Computed values

When rhombohedral ordered In0.2Ga0.8P (R3m, rhombohedral) is calculated with DFT (PBEsol) (remark: without LO-TO splitting), the ω_max(Γ) is 381 cm-1.